Calculated properties

triclinic Be4Si4SbNAs6 (P1) / PBEsol0 (remark: doubtful: it includes the strain energy of another functional's geometry) / energy of mixing from Be2Si2NAs3 and Be2Si2SbAs3 in the C2 structure: 76.36 meV/atom